DFT results

We ran r2SCAN+U on the strontium lanthanum titanium oxide SrLaTiO4 (Aem2, no. 39) and found that its magnetization is 0.12 T.
We ran r2SCAN+U on the uranium neptunium fluoride UNp2F11 (Ibam, no. 72) and found that its magnetization is 0.42 T and its spin polarization at the Fermi level is 100 %.
When the lanthanum molybdenum oxide LaMoO4 (I41/a, no. 88) is calculated with r2SCAN+U, the magnetization is 0.14 T.
When BaLa2Mn3O9 (P-3c1) is calculated with r2SCAN+U, the magnetization is 0.71 T and the spin polarization at the Fermi level is 100 %.
We ran r2SCAN+rVV10 on the rubidium actinium uranium sulfide Rb2AcUS4 (P2/m, no. 10) and found that its magnetization is 0.14 T.
When the cesium rubidium uranium chloride CsRbUCl6 (P-31c, no. 163) is calculated with r2SCAN+U, the magnetization is 0.068 T.
When SrBiMn2O6 (Cm) is calculated with r2SCAN+U, the magnetization is 0.70 T and the spin polarization at the Fermi level is 100 %.
When the platinum aluminum oxide Pt2AlO6 (Pnnm, no. 58) is calculated with r²SCAN, the magnetization is 0.12 T and the spin polarization at the Fermi level is -98 %.
We ran r2SCAN+rVV10 on the rubidium actinium plutonium telluride Rb4Ac3PuTe8 (R-3m, no. 166) and found that its magnetization is 0.087 T.
When the scandium gallium carbide Sc8GaC4 (I4/m, no. 87) is calculated with r²SCAN, the magnetization is 0.095 T and the spin polarization at the Fermi level is 58 %.
When CaV4S8 (Cm) is calculated with r²SCAN, the magnetization is 0.26 T.
We ran r²SCAN on SrRhO2 (Cmcm) and found that its magnetization is 0.069 T and its spin polarization at the Fermi level is -65 %.
We ran r²SCAN on the Sc-Mn-Ir compound Sc2Mn3Ir (P63/mmc, no. 194) and found that its magnetization is 0.29 T and its spin polarization at the Fermi level is 5 %.
When the potassium vanadium chloride K3V2Cl9 (P63/mmc, no. 194) is calculated with r2SCAN+U+rVV10, the magnetization is 0.13 T.
We ran r²SCAN on Ni12ZnSi3 (P4/mmm) and found that its magnetization is 0.17 T and its spin polarization at the Fermi level is -67 %.
We ran r²SCAN on the Am-Pd-Au compound Am4Pd3Au (Pmm2, no. 25) and found that its magnetization is 1.67 T and its spin polarization at the Fermi level is 52 %.
We ran r2SCAN+U on the potassium copper cobalt fluoride K2CuCoF6 (P4/mmm, no. 123) and found that its magnetization is 0.18 T and its spin polarization at the Fermi level is 100 %.
We ran r²SCAN on the titanium tantalum antimonide Ti2TaSb (P4/mmm, no. 123) and found that its magnetization is 0.047 T and its spin polarization at the Fermi level is 24 %.
When the Y-Mg-Fe compound Y4Mg3Fe2 (P2/m, no. 10) is calculated with r²SCAN, the magnetization is 0.15 T and the spin polarization at the Fermi level is -12 %.
We ran r2SCAN+U on RbPuSn2Br8 (P-1) and found that its magnetization is 0.13 T.
We ran r²SCAN on K2Zn3AlF12 (R-3m) and found that its magnetization is 0.042 T and its spin polarization at the Fermi level is -14 %.
When the magnesium manganese platinum oxide MgMnPtO6 (P-31c, no. 163) is calculated with r²SCAN, the magnetization is 0.13 T and the spin polarization at the Fermi level is 100 %.
When the Zr-Mn-Ga compound ZrMn2Ga5 (I4/mmm, no. 139) is calculated with r²SCAN, the magnetization is 0.58 T and the spin polarization at the Fermi level is -24 %.
We ran r²SCAN on the gadolinium tungsten boride GdWB4 (Pbam, no. 55) and found that its magnetization is 1.27 T.
We ran r²SCAN on Ti3AsSe3 (P63/m, no. 176) and found that its magnetization is 0.068 T and its spin polarization at the Fermi level is -21 %.
We ran r²SCAN on the Sc-Mg compound Sc3Mg5 (Cmmm, no. 65) and found that its magnetization is 0.008 T and its spin polarization at the Fermi level is 7 %.
When C12H24N2O6S2V (P1, no. 1) is calculated with r2SCAN+rVV10, the magnetization is 0.028 T.
When the barium indium niobium oxide Ba4InNb3O12 (Im-3m, no. 229) is calculated with r²SCAN, the magnetization is 0.083 T and the spin polarization at the Fermi level is 100 %.
When the Sc-Sn compound Sc5Sn (Cmmm, no. 65) is calculated with r²SCAN, the magnetization is 0.23 T and the spin polarization at the Fermi level is 36 %.
We ran r2SCAN+rVV10 on the potassium thorium plutonium selenide K4ThPu3Se8 (R-3m, no. 166) and found that its magnetization is 0.38 T and its spin polarization at the Fermi level is 100 %.
When the titanium gold nitride Ti3AuN (Pm-3m, no. 221) is calculated with r²SCAN, the magnetization is 0.20 T and the spin polarization at the Fermi level is 64 %.
When the strontium copper zinc fluoride SrCuZn2F8 (Cmmm, no. 65) is calculated with r2SCAN+U, the magnetization is 0.073 T.